We ran PBEsol on Hf2NbZr3GeSi2 (Amm2) and found that its volume is 18.7 Å³/atom.
When intermetallic Mg3HfAu4 (P4/mmm) is calculated with PET-OMAD-S (machine-learned potential), the bulk modulus is 93 GPa.